wurtzite aluminium nitride, Cr replacing Al, charge +1, spin 1, about C3v symmetry, nucleus: Al with 4 N at 1.87 to 1.94 Å, 3.07 Å from the atom with the most spin, mean of 3 alike; PBEsol on HSE06 geometries; quadrupole coupling eQVzz/h of ²⁷Al: 6.19 MHz; net spin on the atom (in its Voronoi cell): 0.006 electrons